Computed values

| formula | symmetry | system | functional | remark | result |
|---|---|---|---|---|---|
| gaseous Mo(CO)2(PMe3) | - | name: dicarbonyl(trimethylphosphine)molybdenum | ωB97M-V//ωB97X-D3(BJ) | - | Mo 4d component of the MO emptied upon vertical ionization 74 %; C 2p component of the MO emptied upon vertical ionization 11 %; O 2p component of the MO emptied upon vertical ionization 11 %; root-mean-square orbital radius r_rms of the electron removed by vertical ionization 1.7 angstrom |
| Ag_6 cluster supported on a WS2 monolayer | - | most favorable adsorption geometry found, cluster unreacted with the surface | GGA-PBEsol | the same calculation in r2SCAN+rVV10 missed its lab check | energy gain per atom on clustering of isolated adatoms (positive if clustering is favorable) 1.22 eV; energy cost of splitting off one atom as an isolated adatom 2.10 eV; formation energy per metal atom (reference: bulk metal) 1.20 eV; per-atom atomisation energy of the adsorbed cluster into gas-phase atoms, leaving the clean slab 1.89 eV; fragmentation energy into adsorbed clusters of 4 and 2 atoms 2.23 eV; fragmentation energy into adsorbed clusters of 3 and 3 atoms 2.54 eV |
| the gas-phase insertion MoO2Cl2 + SiF2 → MoO2(SiClF2)Cl | - | - | CCSD(T)//ωB97X-D3(BJ) | the same calculation in ωB97M-V missed its lab check on transition metals' reaction enthalpies; a species has a lower, rearranged form | heat of reaction ΔH at 298 K -106.4 kJ/mol |
| Al-doped rutile TiO2 with 2 Al replacing Ti and 1 O vacancy per 8 formula units | - | film orientation: (101), in-plane lattice: clamped to RuO2, space group: P1, configuration: lowest in energy found, axes: ideal rutile cell | LDA | the same calculation in r2SCAN+rVV10 missed its lab check; r2SCAN+rVV10 missed a lab check of how strain shifts anatase's soft mode; undoped rutile TiO2 comes out much too soft | soft TO mode frequency for E ∥ a 121 cm^-1; soft TO mode frequency for E ∥ b 272 cm^-1; polar soft-mode frequency ωSM along c 153 cm^-1; Δε_soft/ε_ion along a 0.10; relative weight of the soft mode in the phonon part of the permittivity (E ∥ b) 0.10; soft-mode fraction of the ionic dielectric constant along c 0.54 |
| SiO2-on-Si3N4 structure (model no. 2) | - | Si dangling bond (backed by three N) (charge 0; spin moment 1 μB; 2.4 Å into the amorphous Si3N4 from the interface; nearest its centre are Si at 0.0 Å, N at 1.8 Å and N at 1.8 Å) in a stack | PBEsol on HSE06 geometries | atoms' shifts narrowly missed their lab check; one small model of the interface | initial-state shift in the 2p binding energy of one silicon atom caused by the defect centered 0.0 Å away 0.17 eV; defect-induced N 1s core-level binding energy shift (initial-state approximation, mean of 3 atoms at 1.8 Å from the defect centre) 0.09 eV; defect-induced Si 2p core-level binding energy shift (initial-state approximation, mean of 2 atoms at 2.9 Å from the defect centre) 0.02 eV; initial-state shift in the 2p binding energy of one silicon atom caused by the defect centered 3.0 Å away 0.01 eV; initial-state shift in the 1s binding energy of one nitrogen atom caused by the defect centered 3.1 Å away 0.02 eV; defect-induced Si 2p core-level binding energy shift (initial-state approximation, mean of 2 atoms at 3.1 Å from the defect centre) -0.01 eV |
| AlSb (aluminum antimonide) | F-43m | magnesium substitutional on aluminum (Mg_Al), charge state -1, free-carrier scattering neglected | r2SCAN + T-matrix and Boltzmann transport | this method missed its lab check on dopants that give free carriers; the defect's scattering is probably a little low | defect density threshold for 10% suppression of κph at T = 300 K 9.8e+18 cm⁻³; defect density threshold for 50% suppression of κph at T = 300 K 1.4e+20 cm⁻³ |
| substitutional Cu on Mo sites at the MoSi2(110)/TiN(111) interface (tetragonal MoSi2, Ti-terminated TiN) | - | A = 0.71 nm² per solute, coincidence lattice of 4:9 surface meshes, azimuthal rotation 0.1°, TiN strained by 0.9% and 0.6% | GGA-PBEsol | the same calculation in r2SCAN missed its lab check; an idealized interface, with no sites tried inside the TiN; the conductor would break within itself first | Rice-Wang change in work of separation per solute atom, solute on the MoSi2 fracture surface (negative if embrittling) -0.74 eV |
| Si(100)-(2×1):H with one H per dimer atom | - | etch step (*Si)2(*SiH)SiBr + H2O(g) → (*Si)2SiBr(OH) + *SiH2 (H2O breaking the Si-Si dimer bond), A_cell = 1.18 nm² | rev-vdW-DF2//r2SCAN+rVV10 | not checked against measurements | binding energy of the reactant to the surface (negative if bound) -0.26 eV; reaction energy from separated reactants to product -0.69 eV |
| polar o-HfO2 with 6.25% of the cations replaced by Y, placed by filling adjacent cation planes normal to its b axis in turn, and 1.56% of the O sites vacant for compensation | - | Hf30Y2O63 cell at zero stress, coherent polarization reversal via the tetragonal structure | LDA | the same calculation in r2SCAN+rVV10 missed its lab check; real films switch at far lower fields | intrinsic Ec from the steepest slope of the path (forward) 14.6 MV/cm; intrinsic coercive field from max. dE/dP along the path, backward switching 11.8 MV/cm |
| Lu-doped rutile TiO2 with 2 Lu replacing Ti and 1 O vacancy per 12 formula units | - | lowest-energy configuration found, zero stress, space group Pm, axes of the ideal rutile cell with a ≤ b | LDA | the same calculation in PBEsol on the r2SCAN+rVV10 structure missed its lab check; the rutile cell can't hold a distortion that may lower it | electronic dielectric constant along a 6.03; bb component of the electronic dielectric tensor 6.03; ε∞ along c 6.70 |
| clean (001) face of TiSi2 in the C54 structure | - | Pt atom (in C3H9Pt; bonded to 3 C, and to 2 Si and Ti of the surface) of reacted Pt(MeCp)Me3 (split into C3H9Pt (on Si and Ti) and C6H7 (on Ti)), coverage 0.64 × 10¹⁴ cm⁻² | RPBE ΔSCF on r2SCAN+rVV10 geometries | its lab check passed, but had no case like this; the thin slab distorts; the surface is metastable, as it has a lower form; its calibration, in a metal, may not carry over; other products may be lower; less sure for a transition metal in a compound | EB(Pt 4f7/2) (EF = 0, calibrated to one experimental line) 72.87 eV |
| the reaction RuCl4* + AlH2* → AlH2Cl* + RuCl3* on Al-terminated RuAl(100) | - | - | harmonic transition-state theory on rev-vdW-DF2 | this method missed its lab check on barriers | log₁₀(k1/s⁻¹), forward step, per site with θ = 1 for each adsorbed reactant, T = 200 °C 5.0; log₁₀(k1/s⁻¹), forward step, per site with θ = 1 for each adsorbed reactant, T = 300 °C 6.3; log₁₀(k1/s⁻¹), forward step, per site with θ = 1 for each adsorbed reactant, T = 400 °C 7.3 |
| underdense amorphous InGaZnO4 of density 5.53 g/cm³ | - | O atom (bonded to 1 In and 2 Ga; to 1 In and 3 Ga without the defect; 2.89 Å from the defect) at interstitial H (charge +1; as a hydroxyl; nearest metals Zn at 2.5 Å, Ga at 2.7 Å, In at 2.8 Å, Zn at 2.9 Å and Zn at 3.0 Å) | HSE06 on r2SCAN geometries | such values missed their lab check; a learned potential made the glass | nuclear quadrupole coupling constant C_Q of ¹⁷O 4.24 MHz |
| GaN (gallium nitride) | P63mc | threading screw (c-type) dislocation, screw dislocation, b = [0001], line parallel to b, lowest-energy core configuration found, dipole cell with cores 18 Å apart | r²SCAN | not checked against measurements | d_min(Ga-N) at the core 1.88 angstrom; largest Ga–N bond distance in the core region 2.18 angstrom; homonuclear Ga-Ga bond length at the core 2.25 angstrom; homonuclear N-N bond length at the core 1.48 angstrom |
| amorphous In-Ga mixed oxide with a molar In-to-Ga ratio of 1:5 | - | O atom (bonded to 1 In and 2 Ga; 2.27 Å from the defect) at an O vacancy holding one H (charge +1; as H on metal; the missing O was bonded to 3 Ga; nearest metals Ga at 2.0 Å, Ga at 2.2 Å, Ga at 2.7 Å, Ga at 3.0 Å and Ga at 3.3 Å) | LAK on r2SCAN geometries | such values missed their lab check; a learned potential made the glass; includes a lasting rearrangement of the glass | nuclear quadrupole coupling constant C_Q of ¹⁷O 5.76 MHz |
| a 3-atom Mo cluster on bare β-Mo2N(001) | - | - | GGA-PBEsol | the same calculation in r2SCAN+rVV10 missed its lab check; reactions weren't searched for, so a lower one may exist | energy of the configuration with broken surface bonds relative to the lowest-energy intact one -0.23 eV |
| monoclinic hafnia | P21/c | strontium substitutional on hafnium (Sr_Hf), net spin moment: 1 μB for charge +1, 0 μB for charge 0, metastable defect configuration for charge 0 | HSE | such barriers missed their lab check, and real ones can be far lower | classical activation energy for electron capture at charge +1, from the CC diagram 1.63 eV |
| bare ruthenium(0001) | - | reaction [CHO2]* + Ru(tmm)(CO)3 → [CHO2]Ru(tmm)(CO)2* + CO (Ru(tmm)(CO)3 = tricarbonyl(trimethylenemethane)ruthenium) at a full inhibitor layer of HCOOH (bound by HCOOH → CHO2* + ½ H2; 7.6 per nm²), less one molecule per cell,, lateral cell area 1.57 nm², under 10 Pa of gas | transition-state theory on r2SCAN+rVV10 | not checked against measurements; from a constrained structure, not a true saddle; the final products' energy is unknown; with estimated vibrations | log10 of the site-normalised net rate (s⁻¹) at 150 °C, parallel reactions not considered -23.6; log10 of the site-normalised net rate (s⁻¹) at 250 °C, parallel reactions not considered -19.4; log10 of the site-normalised net rate (s⁻¹) at 350 °C, parallel reactions not considered -16.4 |
| gas-phase reaction Ta(NtBu)(NEt2)3 + SiH4 → Ta(NtBu)H(NEt2)2 + SiH3(NEt2) | - | - | PBE0-D3(BJ) | not checked against measurements | heat of reaction at 298 K (ΔH, negative if exothermic) 53.4 kJ/mol; ΔS of reaction at T = 298 K and p = 1 bar 50 J/(mol K) |
| amorphous In-Ga mixed oxide with a molar In-to-Ga ratio of 1:1 | - | O atom (bonded to 1 In and 2 Ga; 2.92 Å from the defect) at an O vacancy (charge +2; the missing O was bonded to 1 In and 2 Ga; nearest metals Ga at 1.9 Å, In at 2.5 Å, Ga at 2.7 Å, In at 3.4 Å and Ga at 3.5 Å) | r²SCAN | such values missed their lab check; a learned potential made the glass; includes a lasting rearrangement of the glass | nuclear quadrupole coupling constant C_Q of ¹⁷O 4.29 MHz; quadrupolar asymmetry parameter ηQ 0.23 |
| Σ25[001](710) STGB in BCC Fe | - | - | r²SCAN | this method missed its lab check; r2SCAN probably overstates its magnetism | grain-boundary energy, γGB 1.051 J/m^2; grain boundary expansion (excess volume per unit area) 0.23 angstrom |
| Si-N bond breaking by H3PO4(aq) in SiCN modeled as a Si(CH2SiH3)(OH)2-NHSiH3 cluster | - | 3 additional explicit water molecules, 1 M etchant, associative mechanism | LC-ωPBE-D3(BJ)/SMD//B3LYP-D4 | this method missed its lab check; ωB97M-V's Si-N barriers are far below those from measured etch rates | Gibbs energy of activation at 25 °C taken as the largest increase from the reactants or any preceding minimum 38.6 kJ/mol; common logarithm of the transition-state theory (TST) rate per bond per second in 1 molar etchant at 25 °C 6.0 |
| wurtzite AlN with Zn on 12.5% of the cation sites and Ti on 12.5% of the cation sites | - | stress-free, one quasi-random Al36Zn6Ti6N48 cell, lowest unconstrained path found for polarization reversal in 48 formula units | r2SCAN+rVV10 | not checked against measurements | ferroelectric switching barrier 77.9 meV per formula unit |
| gas-phase reaction Ru(acac)3 + H2 → RuH(acac)2 + Hacac | - | acac: acetylacetonato | transition-state theory on PBE0-D3(BJ) | not checked against measurements; oxidative addition wasn't searched | decadic logarithm of the rate per molecule (s⁻¹) at T = 200 °C with 100 Pa of the co-reactant -6.1; decadic logarithm of the rate per molecule (s⁻¹) at T = 300 °C with 100 Pa of the co-reactant -4.3; decadic logarithm of the rate per molecule (s⁻¹) at T = 400 °C with 100 Pa of the co-reactant -3.0 |
| bare tungsten(110) | - | full inhibitor layer of CF3C2H4SH (bound by CF3C2H4SH → C3H4SF3* + ½ H2), 1.48 nm² periodic slab, molecular surface concentration 6.1 nm⁻² | r2SCAN+rVV10 | this method missed its lab check on layers' densities and losses; its electronic state is in doubt | mean energy of reaction per molecule -2.47 eV; reaction energy of putting back the most weakly held molecule -2.25 eV |
| aqueous-phase [TeO(HO2)2(OH)3]− | - | octahedral, singlet, ligand bound by 2 O, protonated at O ×2; ligand, in any protonation state: peroxide | ωB97M-V/SMD//B3LYP-D4 with no outer waters | - | IAO charge on Te 2.73 e; IAO ligand charge q(HO2), mean per ligand -0.58 e; partial charge of the oxo oxygen in the intrinsic atomic orbital basis -1.09 e; mean IAO partial charge on the OH ligands -0.49 e; highest IAO charge on any H atom 0.425 e |
| amorphous oxide with a metal composition of In:Ga:Zn = 4:2:3 | - | O atom (bonded to 1 In, 1 Ga and 1 Zn; 3.19 Å from the defect) at an O vacancy holding one H (charge +1; as H on metal; the missing O was bonded to 2 In and 1 Zn; nearest metals In at 2.0 Å, Zn at 2.1 Å, In at 2.1 Å, Ga at 3.5 Å and In at 3.5 Å) | r²SCAN | not checked against measurements; a learned potential made the glass; without the cell's charged background, about 0.2 eV higher per unit of positive charge; with the core hole its sign may differ | initial-state oxygen 1s core-electron binding energy minus its mean value in the film without defects -0.12 eV; ΔEB(O 1s, initial state) with respect to the same site in the defect-free cell 0.13 eV |
| the gas-phase reaction [V(OEt)4]2 → 2 V(OEt)4 | - | - | PBE0-D3(BJ) | not checked against measurements; a ground state's spin is unsure | Δ_dissH(298 K) 106.6 kJ/mol; ΔS of reaction at T = 298 K and p = 1 bar 257 J/(mol K) |
| WSi2 (tungsten disilicide) | - | step along [1-11] on the (110) surface, C11b structure, unreconstructed, one layer high, from the vicinal (2 1 -1) surface with terraces 5.9 Å wide, second lowest-energy edge termination in PBEsol at midway chemical potentials, whose least coordinated atom is Si with 5 neighbours, with 1 more Si atom per period than the crystal and its terraces would have, for the Si atom with 9 neighbours within 3.13 Å | GGA-PBEsol | - | outward relaxation perpendicular to the vicinal surface relative to the bulk-terminated position 0.16 angstrom; average bond length change relative to bulk 1.5 % |
| reaction Rh(cod)(Cp)* + O* → Rh(cod)* + cyclo[CH(O)CHCHCHCH]* on Rh(111) | - | cod: 1,5-cyclooctadiene | RPBE//rev-vdW-DF2 | this method puts whole depositions too far uphill | energy of reaction with all species adsorbed separately -0.49 eV |
| alpha-quartz silica | P3221 | iron substitutional on silicon (Fe_Si), charge -2, spin 2, about C2 symmetry, nucleus: O with 2 Si at 1.61 to 1.65 Å, 4.35 Å from the atom with the most spin, mean of 2 alike | HSE | - | ¹⁷O isotropic hyperfine coupling constant -0.40 MHz; electron–nuclear dipolar coupling constant T for ¹⁷O (A∥ = A_iso + 2T) -0.18 MHz; ¹⁷O quadrupole coupling constant -4.89 MHz; electric field gradient asymmetry parameter 0.32; net spin within the atom's Voronoi cell 0.002 electrons; atomic p spin population ρp (PAW sphere) 0.001 electrons |
| SiHF3(ads) → SiHF2(ads) + F(ads) on Si-terminated TaSi2(10-12) | - | - | r2SCAN+rVV10//rev-vdW-DF2 | the same calculation in rev-vdW-DF2 missed its lab check; a lower path, on which other bonds change too, may exist | Ea from the adsorbed reactant 0.83 eV; apparent activation barrier, referenced to the gas-phase reactant 0.57 eV |